Simulation summary

Calculations on the Pd_Ga defect in α-gallium nitride (charge 0, spin 3/2, about C3v symmetry, nucleus: Ga with 4 N at 1.95 to 1.96 Å, 5.18 Å from the atom with the most spin) with r2SCAN on HSE06 geometries (remark: the isotropic part lacks core polarization; in a test radical the isotropic part was over 25% off the all-electron value) yield an A_iso(⁶⁹Ga) of -1.90 MHz and a Ga-69 dipolar hyperfine constant A_dip (A∥ = A_iso + 2A_dip) of 0.14 MHz.
Calculations on the Br_O defect in β-gallium(III) oxide (charge +2, spin 1/2, on the O site with 3 Ga at a mean 1.91 Å, about C1 symmetry, nucleus: Ga with 6 O at 1.90 to 2.08 Å, 2.08 Å from the atom with the most spin) with r2SCAN on HSE06 geometries (remark: this charge is never the stable one; the isotropic part lacks core polarization; in a test radical the isotropic part was over 25% off the all-electron value) yield an A_iso(⁶⁹Ga) of -33.0 MHz and a Ga-69 dipolar hyperfine constant A_dip (A∥ = A_iso + 2A_dip) of -0.77 MHz.